Calculated properties

Task: estimate the r2SCAN+D3(BJ) result for SeTe [C2/m] ((001)-plane biaxial strain: +2%, cell clamped out of plane).
Answer: N(E) within ~0.2 eV of E$_F$ 0.301 states/eV per atom, average Fermi velocity 7.604 10⁵ m/s, elastic strain energy 6.978 meV per atom and average in-plane normal stress (+ tensile, − compressive) 1.747 GPa

Q: What does DFT-PBEsol give for intermetallic Ta$_5$Hf$_3$ [P4/mmm]?
A: The N(E) within ~0.2 eV of E$_F$ is 1.453 states/eV per atom.

Q: What does r2SCAN+D3(BJ) give for intermetallic BaCu$_2$Bi$_4$ [Cmmm] (+1.6% (010) biaxial strain)?
A: The N(E) within ~0.2 eV of E$_F$ is 0.472 states/eV per atom, the elastic strain energy is 3.623 meV per atom and the average in-plane normal stress (+ tensile, − compressive) is 1.345 GPa.

Task: estimate the DFT-HSE06 result for Mg$_2$Au$_2$AsSb [P3m1].
Answer: N(E) within ~0.2 eV of E$_F$ 0.151 states/eV per atom

Q: What does DFT (LDA) give for TiLiAu [I4mm] (remark: not the ground state)?
A: The N(E) within ~0.2 eV of E$_F$ is 0.990 states/eV per atom, the average Fermi velocity is 1.349 10⁵ m/s and the maximum spin magnetic moment on a single atom is 0.001 Bohr magnetons.

Task: estimate the DFT-PBEsol result for the palladium zinc antimonide Pd$_5$ZnSb [P4/mmm] (remark: doubtful).
Answer: N(E) within ~0.2 eV of E$_F$ 0.485 states/eV per atom

Task: estimate the rSCAN result for AcFeO6Cl [P312] (remark: doubtful: the average over energy may be far from the value at the Fermi level itself, and can even change the other way).
Answer: N(E) within ~0.2 eV of E$_F$ 0.250 states/eV per atom

Task: estimate the DFT-r2SCAN result for RuRhCo4 [C2/m].
Answer: N(E) within ~0.2 eV of E$_F$ 0.905 states/eV per atom, spin polarization near E$_F$ -53.27 % and maximum spin magnetic moment on a single atom 2.106 Bohr magnetons

Task: estimate the SCAN result for intermetallic NbRuCoPt [Pmmm].
Answer: N(E) within ~0.2 eV of E$_F$ 0.516 states/eV per atom and average Fermi velocity 4.531 10⁵ m/s

Q: What does MS-B86bl give for SrCaMg2Zn2Ge4 [C222] (remark: doubtful)?
A: The N(E) within ~0.2 eV of E$_F$ is 0.307 states/eV per atom.

Q: What does r2SCAN+rVV10 give for the molybdenum titanium telluride MoTiTe$_4$ [P2/m] (at the lattice parameters of HfTiTe$_4$)?
A: The N(E) within ~0.2 eV of E$_F$ is 0.357 states/eV per atom, the spin polarization near E$_F$ is 57.42 % and the maximum spin magnetic moment on a single atom is 2.017 Bohr magnetons.

Task: estimate the optB86b-vdW result for the tin hafnium molybdenum sulfide SnHfMoS$_6$ [P3m1] (pressurized to 6 GPa).
Answer: N(E) within ~0.2 eV of E$_F$ 0.206 states/eV per atom